Computed values

Task: estimate the r2SCAN+rVV10 result for Fm-3m Co2MnSi(111) on P213 RhSi(111).
Answer: work of separation (WoS) 5.34 J/m², smallest cross-interface atomic separation 2.34 Å and work function difference (Co₂MnSi minus RhSi) -0.875 eV